Cd substituting for Si in 4H-SiC (#186) (4H polytype, charge 0, spin 1, on the hexagonal site of Si, about Cs symmetry, nucleus: C with 4 Si at 1.88 to 1.89 Å, 2.89 Å from the atom with the most spin, mean of 2 alike) was studied in DFT-HSE06, where its ¹³C hyperfine A-tensor eigenvalue closest to zero equals 1.28 MHz, its ¹³C hyperfine tensor eigenvalue with the second-largest absolute value equals 1.37 MHz, its principal ¹³C hyperfine coupling constant of largest magnitude equals 13.8 MHz and its core-polarization contribution to the ¹³C isotropic hyperfine coupling constant equals -4.66 MHz.

Mg on C's site next to S on C's site in C (Fd-3m) (charge +1, spin 1/2, about C3v symmetry, nucleus: C with 4 C at 1.50 to 1.55 Å, 2.4 Å from the atom with the most spin, mean of 3 alike) was studied in DFT-HSE06, where its ¹³C hyperfine A-tensor eigenvalue closest to zero equals 4.14 MHz, its ¹³C hyperfine tensor eigenvalue with the second-largest absolute value equals 4.14 MHz, its principal ¹³C hyperfine coupling constant of largest magnitude equals 8.89 MHz and its core-polarization contribution to the ¹³C isotropic hyperfine coupling constant equals -1.15 MHz.